Ga2AsSb (I-42d), (110) surface, 4.2 Å film / GGA-PBEsol / electron affinity: 3.85 eV
chalcopyrite CdSb2Sn(110) surface, 4.6 Å thick layer / r²SCAN / electron affinity: 4.26 eV
lithium chloride(101) surface (P4_2/mnm), 10.1 Å thick layer / LDA / electron affinity: 2.14 eV
CdMg2S2Se(100) surface (Cmc2_1), 18.5 Å thick layer / r2SCAN+D4 / electron affinity: 3.35 eV
CdPb3SnTe5(010) surface (Cm), 4.5 Å thick layer / vdW-DF2 / electron affinity: 4.10 eV
Ag2CaF8Ge(010) surface (Cmmm), 7.6 Å thick layer / MS-B86bl / electron affinity: 3.82 eV
Li2PbO3 (C2/c), (010) surface, 4.6 Å film / HSEsol / electron affinity: 3.68 eV
Mg5SSe4 (Immm), (010) surface, 5.4 Å film / r2SCAN+D3(BJ) / electron affinity: 2.66 eV
Ba2Zn2O2SeTe (P3m1), (11-20) surface, 4.2 Å film / r²SCAN / electron affinity: 1.50 eV
AlInO3, thin film exposing the (100) face, about 10 Å thick, orientation given in the ordered crystal's axes, with selenium in place of the outermost oxygen / GGA-PBEsol / electron affinity: 4.70 eV
Ge2STe (Pmc2_1), nanosheet, 4L / optB88-vdW (remark: doubtful) / electron affinity: 3.64 eV
InAl4P5 (I-4), (100) surface, 17.5 Å film / rMS-RPBEl / electron affinity: 4.04 eV
CdNa2Se4Si(100) surface (I-4), 10.0 Å thick layer / GGA-PBEsol / electron affinity: 3.50 eV
Cs2SbTl(010) surface (Imm2), 9.4 Å thick layer / PBEsol+D3(BJ) / electron affinity: 1.97 eV
CsY2TlSe4 (P-6m2), (11-20) surface, 10.3 Å film / optPBE-vdW / electron affinity: 2.57 eV
AlAs3Ga2(10-10) surface (P31m), 6.0 Å thick layer / r²SCAN / electron affinity: 4.44 eV
CuKTe, thin film exposing the (11-20) face, about 11 Å thick, orientation given in the ordered crystal's axes, with cesium in place of the outermost potassium / LDA / electron affinity: 2.03 eV
PdSe4Sn (C2/m), nanosheet, 2L / r2SCAN+D3(BJ) / electron affinity: 5.13 eV
CGeSi2(110) surface (Fmm2), 13.0 Å thick layer / BEEF-vdW / electron affinity: 4.63 eV
Ca4ClIN2(11-20) surface (R-3m), 3.7 Å thick layer / SOGGA / electron affinity: 1.81 eV
Ca2O6SbSc(010) surface (P2_1/c), 8.5 Å thick layer / LDA / electron affinity: 3.97 eV
MgO6Sn4Zn (Cm), nanosheet, 1L nanosheet / r²SCAN (remark: doubtful) / electron affinity: 2.60 eV
F3HgNa(11-20) surface (R3c), 11.7 Å thick layer / r²SCAN / electron affinity: 5.01 eV
CsAlTe2 (I4/mcm), (100) surface, 13.5 Å film / LDA / electron affinity: 3.29 eV